{"compound": "wolframite-type indium vanadate", "space_group": "P2/c, No. 13", "method": "HSE06", "calculated minimum direct band gap [eV]": 3.046}
{"compound": "Cd2HgS2Te", "space_group": "I-4m2", "method": "HSE06", "calculated minimum direct band gap [eV]": 0.973}
{"compound": "NaIn2Cl3", "space_group": "Immm, No. 71", "method": "EV93", "calculated minimum direct band gap [eV]": 1.881}
{"compound": "ScAlO3 (scandium aluminate)", "space_group": "R-3, No. 148", "method": "HSE06", "calculated minimum direct band gap [eV]": 6.471}
{"compound": "ordered Mg0.5Hg0.5Te", "space_group": "P-4m2, No. 115", "system": "-1% biaxial strain in the (001) plane", "method": "HSE06", "calculated minimum direct band gap [eV]": 1.373, "strain-induced change in total energy [meV atom⁻¹]": 0.908, "mean in-plane stress (negative in compression) [GPa]": -0.423}
{"compound": "La3Au3SbP2H3", "space_group": "R3, No. 146", "system": "on the lattice of La3Au3SbAs2H3", "method": "HSE06", "calculated minimum direct band gap [eV]": 0.860}
{"compound": "ordered Mg0.5Hg0.5O", "space_group": "R-3m, No. 166", "system": "at 12 GPa", "method": "r2SCAN", "calculated minimum direct band gap [eV]": 2.589}
{"compound": "InSi2HS", "space_group": "P3m1, No. 156", "method": "PBE0", "calculated minimum direct band gap [eV]": 3.245}
{"compound": "CaMg2As2O8", "space_group": "P-3, No. 147", "method": "optPBE-vdW", "calculated minimum direct band gap [eV]": 3.465}
{"compound": "Ca2VAsO7", "space_group": "Cm", "system": "-0.5% uniaxial strain along [100]", "method": "r2SCAN", "calculated minimum direct band gap [eV]": 4.067}
{"compound": "RbCdYF6", "space_group": "P312, No. 149", "method": "HSE06", "calculated minimum direct band gap [eV]": 7.218}
{"compound": "ScInS2", "space_group": "R-3m", "system": "-1.5% biaxial strain in the (0001) plane, other dimensions held", "method": "LDA", "calculated minimum direct band gap [eV]": 1.290}
{"compound": "LaAuO", "space_group": "P4/nmm, No. 129", "method": "HSE06", "calculated minimum direct band gap [eV]": 0.922}
{"compound": "tetragonal PbTiO3", "space_group": "P4mm", "system": "-1% biaxial strain in the (110) plane", "method": "TPSSh", "calculated minimum direct band gap [eV]": 3.581}
{"compound": "Na2KAt3", "space_group": "P-3m1", "method": "WC", "calculated minimum direct band gap [eV]": 2.536}
{"compound": "ScInGa2N4", "space_group": "P3m1", "system": "at 1.5 GPa", "method": "HSE06", "calculated minimum direct band gap [eV]": 2.261}
{"compound": "BeZnS2", "space_group": "P3m1, No. 156", "system": "-3% uniaxial strain along [1-100]", "method": "LDA", "calculated minimum direct band gap [eV]": 2.849}
{"compound": "LiHfPtIn", "space_group": "F-43m, No. 216", "system": "on the lattice of LiHfPtAl", "method": "TASK", "calculated minimum direct band gap [eV]": 2.522}
{"compound": "MgHg3ZnS5", "space_group": "R3m, No. 160", "method": "HSE06", "calculated minimum direct band gap [eV]": 1.075, "hole conductivity effective mass (directional harmonic mean) [m0]": 0.325}
{"compound": "ordered CaS0.25Se0.75", "space_group": "Cmmm, No. 65", "system": "-2.4% biaxial strain in the (001) plane", "method": "r2SCAN+D4", "calculated minimum direct band gap [eV]": 2.361}
{"compound": "MgTiN2", "space_group": "R-3m", "method": "revM06", "calculated minimum direct band gap [eV]": 4.402}
{"compound": "MgSnP2", "space_group": "I-42d, No. 122", "method": "HSE06", "calculated minimum direct band gap [eV]": 2.131}
{"compound": "SrBi2O6", "space_group": "P-31m, No. 162", "method": "HISS", "calculated minimum direct band gap [eV]": 3.575}
{"compound": "CuInSnTe3Se", "space_group": "P1, No. 1", "method": "PBEsol", "calculated minimum direct band gap [eV]": 0.222}
{"compound": "CdBeZn2S4", "space_group": "P3m1, No. 156", "system": "+6.75% shear strain between [1-100] and [0001]", "method": "PBEsol+D3(BJ)", "calculated minimum direct band gap [eV]": 1.804}
{"compound": "NaLi2BiI6", "space_group": "R3, No. 146", "system": "-1.5% biaxial strain in the (0001) plane", "method": "r2SCAN+D3(BJ)", "calculated minimum direct band gap [eV]": 3.081}
{"compound": "CuBiZrS4", "space_group": "Imma, No. 74", "system": "at 2 GPa", "method": "PBEsol", "remark": "doubtful: the gap is so narrow that the bands may be crossed or inverted", "calculated minimum direct band gap [eV]": 0.196}
{"compound": "MgYNO", "space_group": "P4/mmm, No. 123", "method": "r2SCANh", "calculated minimum direct band gap [eV]": 2.221}
{"compound": "Be2Si2P3Sb", "space_group": "C2", "method": "HSE06", "calculated minimum direct band gap [eV]": 1.454, "hole conductivity effective mass (directional harmonic mean) [m0]": 0.302}
{"compound": "RbBiSTe", "space_group": "R3m, No. 160", "method": "HSE06", "calculated minimum direct band gap [eV]": 2.003}
{"compound": "LaScIn2O6", "space_group": "R-3, No. 148", "system": "+1.6% uniaxial strain along [11-20], other dimensions held", "method": "r2SCAN+rVV10", "calculated minimum direct band gap [eV]": 3.347}
{"compound": "Li3AsSe3S", "space_group": "Cm, No. 8", "method": "RS-DDH", "calculated minimum direct band gap [eV]": 3.009}